Within DFT-HSE06, a silicon dopant on a lanthanum site (Si_La) in hexagonal lanthanum oxide (P-3m1, no. 164) (charge 0, spin 1/2, about Cs symmetry, nucleus: La with 7 O at 2.33 to 2.76 Å, 3.86 Å from the atom with the most spin, mean of 2 alike) (remark: hardly checked against measurements for such a metal; this charge is never the stable one; probably depends on the cell's size; the orbital term is left out, and may be large; the isotropic part lacks core polarization) is found to have a ¹³⁹La isotropic hyperfine coupling constant of 23.7 MHz and an anisotropic HF constant b of ¹³⁹La (defined by A∥ = a + 2b) of -0.38 MHz.